Calculated properties

| Formula | System | Theory | Remark | Shortest bond length Mo-Mo [Å] | Longest bond length Mo-Mo [Å] | Bond length Mo-N (to the adsorbate) [Å] |
|---|---|---|---|---|---|---|
| bare Mo(110) | surface Mo atom (bonded to 10 Mo, and to N of the adsorbate; 0.1 Å above the adsorbate-free surface's top heavy atom; one of 2 alike) beside the adsorbed product of the step N2H4 → NHNH2* + H* (N2H4 dissociates at a bond to H), coverage 0.89 per nm² | r²SCAN+rVV10 | the product may have lower forms | 2.64 | 3.19 | 2.13 |